{"formula": "FeTe2", "sg": "Pa-3", "case": "double counting: fixed, bands: r2scan, kelvin: 600", "xc": "r2SCAN+DMFT at 600 K with a fixed double counting, paramagnetic", "long-time μ_loc (DMFT) [Bohr magnetons]": 0.00, "equal-time local moment from DMFT [Bohr magnetons]": 1.31}